DFT results

Crystal	Symmetry	System	Theory	Remark	Result
RePtSe4	#10	-	r²SCAN+rVV10	doubtful: it includes the strain energy of another functional's geometry	E_form -0.2 eV/atom
Zr3CN2	#164	+2% (0001) biaxial strain	GGA-PBEsol	-	mean density of states in a window of roughly ±0.2 eV centred on E_F 0.304 states/eV per atom; E(ε) − E(0) 14.78 meV atom⁻¹; avg. in-plane stress (+ = tension) 9.717 GPa